{"formula": "intermetallic MnFe", "sg": "Pm-3m, no. 221", "xc": "r2SCAN meta-GGA", "calculated E_gap [eV]": 0.0}
{"formula": "chromium rhenium nitride (CrRe4N3)", "sg": "P-6m2, no. 187", "xc": "revTPSS", "calculated E_gap [eV]": 0.0}
{"formula": "scandium aluminum germanide (ScAlGe)", "sg": "Cmcm, no. 63", "xc": "r2SCAN meta-GGA", "cell volume per atom [Å^3/atom]": 18}
{"formula": "pyrochlore Gd2Mn2O7", "case": "(211) face", "xc": "r2SCAN meta-GGA", "surface energy [J/m²]": 1.7}
{"formula": "cesium thallium bromide (CsTl3Br4)", "sg": "Pm-3m, no. 221", "case": "(110) face", "xc": "r²SCAN+rVV10", "remark": "perhaps lowered by a distortion", "surface energy [J/m²]": 0.2}
{"formula": "YCuZnAs2", "sg": "P3m1", "xc": "HSEsol", "cell volume per atom [Å^3/atom]": 19}
{"formula": "CdS (cadmium monosulfide)", "sg": "P4/nmm, no. 129", "xc": "r²SCAN+rVV10, without spin-orbit coupling, over all directions", "conduction-band effective mass [m_0]": 0.34, "lab value": "CdS (P63mc): electron mass 0.2 m_e (0 K)"}
{"formula": "intermetallic TaVMo2", "sg": "Fm-3m, no. 225", "case": "spin-orbit: if heavy", "xc": "Ziman's formula (on r²SCAN's electron-phonon coupling, with PBEsol's spin-orbit correction)", "(1/ρ)(dρ/dT) of the phonon-limited resistivity at room temperature in r2SCAN with any SOC correction [% per K]": 0.379}
{"formula": "titanium niobium nitride (Ti4NbN5)", "sg": "R-3m, no. 166", "xc": "r2SCAN meta-GGA", "magnetization M [Bohr magnetons per atom]": 0.0}
{"formula": "radium copper oxide (RaCu2O4)", "sg": "Cmmm, no. 65", "xc": "r²SCAN+U", "shear elastic modulus [GPa]": 27, "elastic modulus (E) [GPa]": 70}
{"formula": "gold tungsten oxide (Au4WO5)", "sg": "I4, no. 79", "case": "temperature: 600, bands: hse06, carriers: holes, doping: 19", "xc": "perturbation theory (r²SCAN+U)", "high-frequency dielectric constant ε∞ used in the AMSET calculation": 7.8}
{"formula": "lanthanum bismuth oxide (La2BiO2)", "sg": "I4/mmm, no. 139", "xc": "r²SCAN, for the best-conducting or the mean polarisation", "lowest plasmon energy ħω_p (highest-conductivity or averaged polarization) [eV]": 2.01}
{"formula": "monoclinic yttrium sesquioxide", "sg": "C2/m, no. 12", "xc": "Boltzmann equation in the hybrid HSE06", "relative coherence contribution to the lattice thermal conductivity at room temperature (BTE, HSE06) [%]": 13.28, "ratio of κL along the most conductive direction to that along the least conductive at room temperature (Boltzmann transport, HSE06)": 1.34, "κL along the lowest-κ direction at room temperature (HSE06, BTE) [W/m·K]": 3.93, "avg. phonon linewidth/frequency (300 K, BTE, HSE06) [%]": 3.70, "average lattice thermal conductivity at room temperature (HSE06) [W/m·K]": 4.5, "lab value": "Y2O3 (bixbyite, Ia-3): thermal conductivity 13 W/(m K) (300 K)"}
{"formula": "CrSiP2ON5", "sg": "Cm, no. 8", "case": "(20-1) face", "xc": "r2SCAN meta-GGA", "remark": "may be polar", "surface energy [J/m²]": 2.5}
{"formula": "Ag2TiO3", "sg": "Cmcm", "xc": "r²SCAN+U", "mass density [g/cm3]": 5.37, "energy above the convex hull of competing phases [meV/atom]": 86}
{"formula": "bismuth cadmium selenide (Bi2CdSe4)", "sg": "R-3m, no. 166", "xc": "r²SCAN+D4", "shear elastic modulus [GPa]": 19, "elastic modulus (E) [GPa]": 48}